Q: What does PBEsol give for a neutral Sb vacancy defect (Vac_Sb) in monoclinic ordered Ga0.75Al0.25P0.5Sb0.5 (C2) (32-atom cell, from the pure elements)?
A: The formation enthalpy is 2.77 eV.

Task: estimate the vdW-DF-cx result for orthorhombic Li3ClI2 (Imm2).
Answer: conduction-band effective mass 0.40 m_e

Q: What does PBEsol give for Li on the Cu site (Li_Cu) in AuCu I (1 in 16)?
A: The ΔE_sub is -0.99 eV.

Task: estimate the SOGGA result for the (0001) surface of Co3Ga2Al2 (R-3m) (6.4 Å film).
Answer: electron work function 4.65 eV

When ZrW2O8 (cubic, P213) is measured, the bulk modulus is 72.5 GPa.
Q: What does HSE06+D3 give for trigonal zirconium tungstate (P-3m1) (remark: doubtful: the cell is unstable against strain in DFT)?
A: The incompressibility is 35 GPa.

Task: estimate the HISS result for the (010) face of monoclinic Al2NP (Cm) (3.5 Å film).
Answer: E_vac − E_VBM 6.82 eV

Q: What does r2SCAN+SOC give for the (010) face of orthorhombic LaIrIn2 (Cmcm) (15.3 Å film)?
A: The D(E) averaged from about 0.2 eV below to about 0.2 eV above EF is 0.531 states/eV per atom.

Q: What does HISS give for a sheet of Sn4GeS4Se6 (Cm) (2 layers)?
A: The calculated energy band gap is 1.47 eV.

Q: What does HISS give for the (10-10) face of hexagonal Cd3S2Te (P6_3mc) (11.1 Å film)?
A: The calculated energy band gap is 1.83 eV.

Task: estimate the PBEsol result for Sb substituting for Hf (15-fold site) in Hf5Si3 (P63/mcm) (1 in 20).
Answer: ΔE_sub 2.73 eV

Q: What does SevenNet-l3i5 (machine-learned potential) give for TaNiSi (P-62m) (remark: without LO-TO splitting)?
A: The top zone-centre optical mode is 391 cm⁻¹.

Q: What does TM give for monoclinic Cu4PbGeS4Se2 (Cm)?
A: The D(E) averaged from about 0.4 eV below to about 0.4 eV above EF is 0.331 states/eV per atom.